Calculated properties

Q: What does RPBE give for GaPtSc in Pnma, #62 (remark: not checked against measurements)?
A: The total Fermi surface area, summed over both spins is 21.9 Å⁻², the v_F (Fermi-surface average) is 5.45 ×10⁵ m/s and the Fermi-level DOS per atom is 0.488 states/(eV atom).

Task: estimate the GGA-PBEsol result for LiRh₃ in Imm2, #44 (remark: not checked against measurements).
Answer: total Fermi surface area, summed over both spins 47.0 Å⁻², v_F (Fermi-surface average) 5.40 ×10⁵ m/s and Fermi-level DOS per atom 0.856 states/(eV atom)

Task: estimate the TASK result for monoclinic CoGe (remark: not checked against measurements).
Answer: total Fermi surface area, summed over both spins 25.6 Å⁻², v_F (Fermi-surface average) 4.97 ×10⁵ m/s and Fermi-level DOS per atom 0.471 states/(eV atom)

Task: estimate the LAK result for alpha-BW (remark: not checked against measurements).
Answer: total Fermi surface area, summed over both spins 29.3 Å⁻², v_F (Fermi-surface average) 7.70 ×10⁵ m/s and Fermi-level DOS per atom 0.268 states/(eV atom)

Task: estimate the r2SCAN with spin–orbit coupling result for GeHfOs in P6̄2m, #189 (remark: not checked against measurements; the lattice has imaginary phonons at 295 K in one or more functionals).
Answer: total Fermi surface area, summed over both spins 18.9 Å⁻², v_F (Fermi-surface average) 5.33 ×10⁵ m/s and Fermi-level DOS per atom 0.432 states/(eV atom)